- BaCaSb (space group P4/nmm), (101) surface, 12.9 Å film: optB86b-vdW (remark: doubtful: it includes the strain energy of another functional's geometry) surface energy per unit area 0.63 J m⁻²
- Zn₃Mg₂S₄Te(112̄0) slab (space group R3m, No. 160), 3.9 Å film: MACE-MPA-0+D3(BJ) (machine-learned potential) surface energy per unit area 0.39 J m⁻²
- In₄Rh₅Mn(101) slab (space group P4/mmm, No. 123), 9.3 Å film: DFT-HSE06 (remark: doubtful: it includes the strain energy of another functional's geometry) surface energy per unit area 2.02 J m⁻²
- Ag2HgGeSe4 (space group I-42m), (100) surface, 5.9 Å film: r2SCAN+D3(BJ) surface energy per unit area 0.52 J m⁻²
- InBaAs(001) slab (space group Pnma, No. 62), 9.5 Å film: DFT-r2SCAN surface energy per unit area 0.52 J m⁻²
- ordered InAs₀.₅Sb₀.₅(110) slab (space group Pmc2₁, No. 26), 15.4 Å film: HSEsol (remark: doubtful: it includes the strain energy of another functional's geometry) surface energy per unit area 0.43 J m⁻²
- PbBa₄At₄(001) slab (space group C2/m, No. 12), 10.6 Å film: WC (remark: doubtful: it includes the strain energy of another functional's geometry) surface energy per unit area 0.09 J m⁻²
- GaAl3N2P2 (space group P3m1), (11-20) surface, 5.2 Å film: DFT-PBEsol surface energy per unit area 0.83 J m⁻²
- TiZnBaSe₄(101) slab (space group P4/nbm, No. 125), 9.6 Å film: MACE-MPA-0 (machine-learned potential) surface energy per unit area 0.40 J m⁻²
- ZrNb3N4 (space group P-6m2), (11-20) surface, 4.5 Å film: DFT-HSE06 (remark: doubtful: it includes the strain energy of another functional's geometry) surface energy per unit area 2.66 J m⁻²
- Al₂La₃Mg(110) slab (space group P4/mmm, No. 123), 7.9 Å film: r2SCAN+SOC surface energy per unit area 0.90 J m⁻²
- YbAuIn2 (space group Cmcm), (001) surface, 11.3 Å film: MACE-MPA-0 (machine-learned potential) surface energy per unit area 0.81 J m⁻²
- PtK₂H₄(100) slab (space group P4₂/mnm, No. 136), 8.3 Å film: DFT-r2SCAN surface energy per unit area 0.25 J m⁻²
- AgMo₅(100) slab (space group P2/m, No. 10), 5.3 Å film: HISS (remark: doubtful: it includes the strain energy of another functional's geometry) surface energy per unit area 2.90 J m⁻²
- InLa₂Ge(010) slab (space group Amm2, No. 38), 9.2 Å film: DFT-HSE06 (remark: doubtful: it includes the strain energy of another functional's geometry) surface energy per unit area 1.08 J m⁻²
- Ti2C (space group P-3m1), (11-20) surface, 9.1 Å film: vdW-DF3-opt2 (remark: doubtful: it includes the strain energy of another functional's geometry) surface energy per unit area 2.87 J m⁻²
- ZnAuMgBa(112̄0) slab (space group R3m, No. 160), 4.7 Å film: PET-OMat-S (machine-learned potential) surface energy per unit area 0.51 J m⁻²
- TiPd2 (space group I4/mmm), (001) surface, 4.3 Å film: DFT-PBEsol surface energy per unit area 2.00 J m⁻²
- NaGeP(112̄0) slab (space group P6₃mc, No. 186), 3.6 Å film: DFT-r2SCAN surface energy per unit area 0.54 J m⁻²
- Pb₃SeTe₂(001) slab (space group Immm, No. 71), 6.7 Å film: DFT-r2SCAN surface energy per unit area 0.49 J m⁻²
- MgCaGe(001) slab (space group Pnma, No. 62), 8.3 Å film: MS-B86bl (remark: doubtful: it includes the strain energy of another functional's geometry) surface energy per unit area 0.81 J m⁻²
- InRh₂P(100) slab (space group Pmmn, No. 59), 3.5 Å film: DFT-HSE06 (remark: doubtful: it includes the strain energy of another functional's geometry) surface energy per unit area 1.22 J m⁻²
- PbSr₄S₅(100) slab (space group I4/mmm, No. 139), 8.4 Å film: DFT-PBEsol surface energy per unit area 0.78 J m⁻²
- Al₃Zn(110) slab (space group P4/mmm, No. 123), 8.0 Å film: rMS-RPBEl (remark: doubtful: it includes the strain energy of another functional's geometry) surface energy per unit area 1.01 J m⁻²